Calculated properties

L21 Ni2HfGa, r2SCAN structure by r²SCAN + Boltzmann transport with a constant mean free path (remark: this method missed its lab check; the mean Hall coefficient's sign depends on the scattering that is assumed; the bands' parts of the mean Hall coefficient nearly cancel, so unequal scattering could change even its sign) → low-field ordinary Hall constant at 295 K (positive if hole-like) -0.027 ×10⁻¹⁰ m³/C
ZrN (Fm-3m), Ni migration by the vacancy mechanism, on N's site, paired with a vacancy of N by optB86b-vdW on r²SCAN geometries (remark: not checked against measurements; activation energies built on it missed their lab check) → migration barrier in all three dimensions 3.07 eV, energy of the highest solute–vacancy exchange transition state above the lowest-energy solute–vacancy pair 2.62 eV
gallium–tin neutral-atom pair in isolation, lowest electronic state found, spin-unrestricted by scalar-relativistic r²SCAN → N↑ − N↓ at 0.8 Å separation 1, N↑ − N↓ at 0.9 Å separation 1, N↑ − N↓ at 1 Å separation 1, N↑ − N↓ at 1.1 Å separation 1, N↑ − N↓ at 1.2 Å separation 1, N↑ − N↓ at 1.3 Å separation 1
GaSb, point defect Ge_Sb, charge -1 by PBEsol → distance between Ge and its 4 nearest Ga neighbours 2.46 Å
sinoite (Si2N2O), point defect v_Si, charge -3, spin 1/2, about C1 symmetry, nucleus: N with 2 Si at 1.65 to 1.67 Å, with the most spin by DD-PBE0 on HSE06 geometries → isotropic part of the nitrogen-14 hyperfine tensor 42.8 MHz, dipolar hyperfine coupling T of ¹⁴N (A∥ = A_iso + 2T) 35.2 MHz, ¹⁴N quadrupole coupling constant e²qQ/h 4.87 MHz, Voronoi spin population of the atom 0.733 electrons
MgCp2 adsorbed on bare C54-TiSi2(001), coverage 0.64 per nm², intact by r²SCAN+rVV10 (remark: partly dissociated, with a bond stretched by over 18%; the thin slab distorts; the surface is metastable, as it has a lower form) → maximum adsorption-induced C–H bond length change 0.015 Å
cyclo[CH2CH2CH2CH2CH2CH2CHCH](ads) on Cu(111) by r²SCAN+rVV10//rev-vdW-DF2 (remark: the same calculation in rev-vdW-DF2 missed its lab check on binding energies) → Gibbs free energy change on adsorption (harmonic) at 200 °C and 10 Pa 0.21 eV, Gibbs free energy change on adsorption (harmonic) at 300 °C and 10 Pa 0.48 eV, Gibbs free energy change on adsorption (harmonic) at 400 °C and 10 Pa 0.74 eV
zinc-blende Si0.5Ge0.5, point defect O_i, an ordered alloy, charge 0, atom: Si with 1 O at 1.61 Å and 3 Ge at 2.37 to 2.38 Å, 1.6 Å from the defect by PBEsol ΔSCF on r²SCAN geometries (remark: such values missed their lab check; one k-point can split like atoms by about 0.3 eV; the frozen core may make Si's shifts 10 to 20% too large) → binding-energy shift of the Si 2p photoemission peak from its position in the defect-free material 0.30 eV
one F atom replacing one O atom in amorphous In-Ga-Zn oxide (In:Ga:Zn atomic ratio 5:1:6), at an O site originally bonded to Zn at 2.02 Å, In at 2.14 Å, Zn at 2.24 Å, In at 2.36 Å, Fermi level at the conduction band minimum, against ½F2 and ½O2 by HSE06 (remark: a learned potential made the glass; not checked against measurements; one site in one model) → charged-state formation energy (q = +1) -1.59 eV
HCOO/Ni(111), 0.85 nm² cell by optB88-vdW//rev-vdW-DF2 (remark: not checked against measurements; a forced packing, past saturation) → E_f/adsorbate (mean) at 10.6 per nm², gas references H2O, CH4 and H2 1.75 eV
S substituting for N in free-standing single-layer h-BN by r²SCAN+rVV10 (remark: depends on the cell's size; not checked against measurements) → formation energy when neutral (from α-S and N2 gas) 4.98 eV
(101)-oriented α-cristobalite SiO2 with 4.9 single surface silanol groups per square nanometer, etch step (*O)3SiF + PF5(g) → (*O)2SiF2 + *OPF4 (PF5 breaking the Si-O back bond), 1.63 nm² cell by r²SCAN+rVV10 → slab HOMO energy vs. vacuum before the reaction step -8.21 eV, E_LUMO − E_vac of the slab before reaction -1.53 eV, out-of-plane dipole change per cell at the transition state (relative to the surface before reaction, positive outwards) -0.18 e Å
germanium–iridium neutral-atom pair in isolation, lowest electronic state found, spin-unrestricted by scalar-relativistic r²SCAN → N↑ − N↓ at 1.4 Å separation 1, N↑ − N↓ at 1.5 Å separation 1, N↑ − N↓ at 1.6 Å separation 1, N↑ − N↓ at 1.8 Å separation 1, N↑ − N↓ at 2 Å separation 1
K atom inserted into amorphous GeO2, Fermi level at mid-gap by PBEsol on r²SCAN geometries (remark: not checked against measurements; a learned potential made the glass) → ground-state charge state 1 e
the second intermediate in the aqueous cleavage of the Si-O bond of Si(OSiH3)2(SiH3)-OSiH3 (a cluster model of silicon's native oxide) by HF with H3O⁺, 3 further explicit waters, etchant at 1 mol/L, its parts already together, associative path; at this point: adduct by B3LYP-D4/C-PCM → d(Si–O) for the bond to the leaving group 2.108 Å, Si–F bond distance (new bond) 1.687 Å, angle between the newly formed bond and the leaving-group bond 179 °
N_O in low-density a-InGaZnO4 (4.75 g/cm³), at an O site originally bonded to Ga at 1.84 Å, In at 2.04 Å, In at 2.11 Å by DD-PBE0 (remark: a learned potential made the glass; not checked against measurements, and a related check on crystals missed; a single hole may be bound too weakly; one site in one model) → charge-state transition level (0/1+) under the CBM 2.33 eV, charge-state transition level (1−/0) under the CBM 1.31 eV, charge-state transition level (0/1+) referenced to the VBM 1.75 eV, charge-state transition level (1−/0) referenced to the VBM 2.77 eV
hydroxylated monoclinic HfO2(001), with 7.6 bridging OH per nm², band of the bend of OH bonded to two Hf (the highest in wavenumber of 5 such; one mode per cell) at the reacting site after the step O-H* + HfCl4 → O-HfCl3* + HCl, 1.1 nm² cell by PBEsol (remark: not checked against measurements; the product may have lower forms) → integrated IR absorption intensity per cell, polarised along the surface normal 0.1 km/mol
polar orthorhombic (Pca21) Hf0.5Zr0.5O2 with Sr on 3.12% of the cation sites and compensating vacancies on 1.56% of the O sites, (001) film at -2% biaxial strain, one quasi-random Zr16Hf15SrO63 cell, single domain, axis 1 the long one and 3 along the polarization as counted from fluorite by r2SCAN (remark: not checked against measurements) → elastic stiffness coefficient c11 (Voigt notation) 426 GPa, elastic stiffness coefficient c22 (Voigt notation) 381 GPa, elastic stiffness coefficient c33 (Voigt notation) 404 GPa, elastic stiffness coefficient c23 (Voigt notation) 141 GPa, elastic stiffness coefficient c13 (Voigt notation) 134 GPa, elastic stiffness coefficient c12 (Voigt notation) 185 GPa
flat (110) face of RhAl in the CsCl structure, with no adatoms or overlayer, 100 Å² surface cell by LAK + Boltzmann transport (remark: the same calculation in r2SCAN missed its lab check on pure metals) → diffuse scattering fraction 1 - p (0 for specular scattering) 0.100, current-direction-averaged slope of film resistivity versus inverse thickness per surface, thick-film limit 2.92 μΩ cm nm, (ρ − ρ_bulk)·d per surface of a thick film, current parallel to [001] 1.62 μΩ cm nm, (ρ − ρ_bulk)·d per surface of a thick film, current parallel to [1-10] 4.43 μΩ cm nm, unrelaxed 1 − p, with p the Fuchs specularity parameter (0 for specular reflection) 0.094, resistivity size-effect coefficient per surface, Δρ × t, thick-film limit, diffuse limit (p = 0) 29.29 μΩ cm nm
4H-SiC (P63mc) with Bi on 6.25% of the C sites (3.0×10²¹ cm⁻³), periodic array of neutral dopants, site beside 4 Si (hexagonal), at the undoped r2SCAN lattice, site symmetry 3m, no spin-orbit coupling by HSE06 on r²SCAN geometries (remark: not checked against measurements; another form is close in energy, and other methods may prefer it; the valence band edge is ill-defined) → calculated mean energy of the lowest minority-spin impurity band in the gap (above the valence band edge) 0.34 eV, calculated bottom of the lowest minority-spin impurity band in the gap (above the valence band edge) -0.06 eV, calculated top of the lowest minority-spin impurity band in the gap (above the valence band edge) 0.95 eV, filling of the lowest minority-spin dopant-induced band in the energy gap 100 %, share on Bi of the lowest minority-spin impurity band in the gap 33 %, contribution from atoms neighbouring the Bi impurity to the lowest-lying minority-spin defect band in the gap 18 %
Rh atom occupying an Ir site in amorphous Ir45Ta55, mean over sites by PBEsol on r²SCAN geometries (remark: the same calculation in r2SCAN missed its lab check; a learned potential made the glass; only 2 sites gave a value; sites were chosen for an easy hop of the host's atom) → activation energy offset from iridium self-diffusion by vacancy hopping (migration energy difference minus vacancy binding energy) -0.10 eV
a-SiN:H ([H] = 20 at.%, cell composition Si44N62H26), one CO molecule, at one cell's lowest site, centred 2.91 Å from the nearest atom of the undisturbed glass, closest contact C to H 2.39 Å, at rest by r²SCAN+rVV10 (remark: the glass is a bond-switching model; for the intact gas, which may also react with the glass) → molecular Bader charge -0.02 e, intramolecular bond distance 1.139 Å, greatest distance moved by any atom of the glass 0.08 Å, strain energy stored in the glass 0.01 eV
amorphous In-Ga-Zn oxide (In:Ga:Zn = 1:2:1), O atom (bonded to 1 In and 2 Zn; 3.29 Å from the defect) at an O vacancy (charge +2; the missing O was bonded to 2 Ga and 1 Zn; nearest metals Zn at 2.1 Å, Ga at 2.7 Å, Ga at 2.9 Å, Ga at 3.3 Å and Ga at 3.3 Å) by r2SCAN (remark: such values missed their lab check; a learned potential made the glass; includes a lasting rearrangement of the glass) → ¹⁷O quadrupolar coupling constant C_Q 4.81 MHz, ηQ 0.56
the gas-phase dissociation ZrCl3(OSiMe3)⁺ → ZrCl3⁺ + OSiMe3 by ωB97M-V//ωB97X-D3(BJ) (remark: not checked against measurements) → dissociation energy D_0 4.04 eV